Calculated properties

MACE-MPA-0 (machine-learned potential) gives indium gallium nitride (InGa2N3) [I-4m2] (+1.5% [001] uniaxial strain) an E_strain of 1.147 meV/atom and a longitudinal stress in uniaxial tension (+) or compression (−) of 1.935 GPa.
PET-OMat-S (machine-learned potential) predicts that zincite (ZnO) (sheared by +3% between the [1-100] and [11-20] axes) has an E_strain of 1.473 meV/atom and a shear stress component of 1.262 GPa.